First-principles data

According to HLE16, the (010) surface of MgHg2SSe2 (Cmc21) (7.3 Å film) has an electron affinity of 5.24 eV.

At the optB88-vdW level, the (010) surface of Cd2Hg2ZnS5 (Cm) (4.1 Å film) shows an electron affinity of 4.04 eV.

At the OFR2 level, the beta-Na2ThF6 (10-10) surface (5.2 Å thin film) shows an electron affinity of 1.06 eV.

At the PBEsol level, the Ba2Bi2S5 (100) surface (C2/m) (11.8 Å thin film) shows an electron affinity of 2.63 eV.

At the HISS level, the FeTi2O5 (001) surface (Cmcm) (5.0 Å thin film) shows an electron affinity of 2.19 eV.

At the TASK level, the (010) surface of LiSeAsS (Cm) (7.9 Å film) shows an electron affinity of 4.19 eV.

According to HSE06, the (11-20) surface of RbErO2 (R-3m) (3.4 Å film) has an electron affinity of 1.21 eV.

According to LDA, the GaAl3BAs5 (11-20) surface (R3m) (7.8 Å thin film) has an electron affinity of 4.48 eV.